potassium lithium zinc oxide (KLiZnO$_{2}$) (C2/m), (100) facet, 9.3 Å slab by OFR2 (remark: doubtful: it includes the strain energy of another functional's geometry) => surface energy 0.7 J/m²
Ti$_{2}$GeN (P6$_{3}$/mmc), Bi atom occupying a Ti lattice site (Bi$_{Ti}$), doped with 25% bismuth by MN15-L => electronic DOS in a window of about ±0.4 eV centered on the Fermi energy 0.443 states/eV per atom